DFT results

compound; symmetry; system; functional; remark; cell volume per atom [Å^3/atom]
Au4Zn; #139; -; LDA; -; 16.0
Na2MgSiS4; #121; -; r2SCAN; -; 20.2
Pb4SSe2Te; #160; +3% isotropic strain within the (11-20) plane; r2SCAN; -; 31.2
AuBiOTe; Cmme; at 1.5 GPa; HSE06; -; 21.3
BaTiMnAs2O; #47; -; HSE06; doubtful; 19.9
Bi3SbO2S4; #8; -; r2SCAN; -; 22.8
BaSr2Pb3S6; #12; -; PET-MAD-S 1.6 (machine-learned potential); -; 28.2
LiIn3Mn4Sn4; I4mm; -; MACE-MPA-0 (machine-learned potential); -; 21.2